{"compound": "α-cristobalite SiO2 (101) with silanol number α_OH = 4.9 nm⁻² (single silanols)", "system": "surface O atom (bonded to Si, and to B of the adsorbate; 0.3 Å below the adsorbate-free surface's top heavy atom) beside the adsorbed product of the step O-H* + B2H6 → O-B2H5* + H2, surface concentration Γ = 0.61 nm⁻²", "method": "r²SCAN ΔSCF on r²SCAN+rVV10 geometries", "remark": "its lab check passed, but had no case like this; the product may have lower forms", "binding energy E_b of the oxygen 1s level with respect to the vacuum level of the surface without adsorbates (calibrated to one measured line) [eV]": 538.14, "O 1s core-level shift with respect to the substrate line [eV]": 0.17, "O 1s initial-state shift vs. the substrate line [eV]": 0.14, "screening component of the substrate-referenced oxygen 1s binding-energy shift [eV]": 0.03}